ScAl (space group Pm-3m), Ta migration by the vacancy mechanism, on Al's site, paired with a vacancy of Al by DFT-r2SCAN → Bader charge of Ta (at the transition state) -1.39 e, magnetic moment of Ta (at the transition state) 0 μB, relaxation volume (at the transition state) 13.4 Å³, shortest Ta-Sc distance (at the transition state) 2.88 Å, shortest Ta-Al distance (at the transition state) 2.97 Å
bare Ta(110), surface Ta atom (bonded to H and 10 Ta; level with the adsorbate-free surface's top heavy atom) beside the adsorbed product of the step Hf(NMe2)4 → Hf(NMe2)3* + NMe2*, coverage 0.81 per nm² by r²SCAN on r²SCAN+rVV10 geometries (remark: the product may have lower forms) → Bader charge of Ta (ground state) -0.09 e, Bader charge of Ta (with the core hole, counting its charge) -0.76 e
Si(100)-(2×1), with one OH and one H on each dimer, and every OH on the same side of the row, Ta atom (bonded to 5 F, and to O of the surface) of intact adsorbed TaF5, coverage 0.85 per nm² by r²SCAN on r²SCAN+rVV10 geometries (remark: the surface is metastable, as it has a lower form; less sure, as electrons probably drifted into a level that the hole pulls down) → Bader charge of Ta (with the core hole, counting its charge) 2.99 e, adsorbate's gain of Bader electrons with the core hole (which overstates the charge transfer) 0.57
TiC (space group Fm-3m), titanium-site tantalum (Ta_Ti) by DFT-r2SCAN → Bader charge of Ta 2.08 e, magnetic moment of Ta 0 μB, shortest Ta-C distance 2.18 Å